Simulation summary

DFT-r2SCAN predicts that a Zn atom (bonded to 4 O; 3.95 Å from the defect) at an O vacancy holding one H (charge -1; as H on metal; the missing O was bonded to 2 In and 1 Ga; nearest metals Zn at 1.7 Å, In at 2.0 Å, In at 2.5 Å, Zn at 3.0 Å and Ga at 3.5 Å) in InGaZnO4 (amorphous, quench rate = 270 K/ps) (remark: not checked against measurements; a learned potential made the glass; it may ionize in a larger cell; metals trap two of the electrons, and in HSE06 such forms are almost never as stable as charge +1; without the cell's charged background, about 0.2 eV higher per unit of positive charge; with the core hole its sign may differ) has a Zn 1s BE shift (initial state only) vs. mean Zn BE of the defect-free film of 0.43 eV and a defect-induced initial-state shift in the Zn 1s binding energy of the same atom of 0.25 eV.